At the PET-OMAD-S+D3(BJ) (machine-learned potential) level, InAl3Ga2Te3Se3 (Cm) shows an energy of formation of -0.4 eV per atom.
At the r2SCAN+SOC level, a Cd dopant on an In site (CdIn) in AlInPt<sub>2</sub>Mg<sub>4</sub> (P-6m2) (substitution level 1/4) shows a density of states within about 0.4 eV of the Fermi level of 0.327 states/eV per atom.
According to DFT (PBEsol), the (010) surface of TiTa2Se4 (C2/m) (8.5 Å film) has a surface energy of 1.2 J/m².
According to r2SCAN meta-GGA, Ir2CoPt (R3m) has a lowest optical phonon at the zone centre (negative if imaginary) of 64.76 cm⁻¹.
At the optB88-vdW level, Cu<sub>2</sub>RhSc<sub>3</sub> (P-3m1) shows a density of states within about 0.4 eV of the Fermi level of 0.723 states/eV per atom.
At the r2SCAN meta-GGA level, a Te dopant on a Sb site (TeSb) (site 1 of 2) in Ga<sub>4</sub>PAs<sub>2</sub>Sb (P3m1) (substitution level 1/6) shows a substitution energy of 0.4 eV.
According to DFT (PBEsol), Cd substituting for Zn in Y3Zn (P4/mmm) (1 in 8) has a density of states within about 0.4 eV of the Fermi level of 1.250 states/eV per atom.
According to optB86b-vdW+U+SOC, CrLaF<sub>6</sub> (Fm-3m) has a net moment of 0.4 μB per atom.
At the r2SCAN+rVV10 level, a Cd dopant on a Na site (CdNa) in Na<sub>2</sub>RbCsS<sub>2</sub> (P4mm) (substitution level 1/8) shows a substitution energy of 2.3 eV.
At the rVV10 level, PdAl2 (Fm-3m) (remark: doubtful) shows a density of states within about 0.4 eV of the Fermi level of 0.346 states/eV per atom.
According to r2SCAN+rVV10, a neutral Ge-on-Si antisite (site 2 of 3) in Co2Ni2Si3Ge5 (Cm) (36-atom cell) has a density of states within about 0.4 eV of the Fermi level of 0.264 states/eV per atom.
According to DFT-LDA, MoVSe2Te2 (P-6m2) has a density of states within about 0.4 eV of the Fermi level of 0.527 states/eV per atom, a spin polarisation near the Fermi level of -18.33 % and a largest spin moment on one atom of 0.843 μB.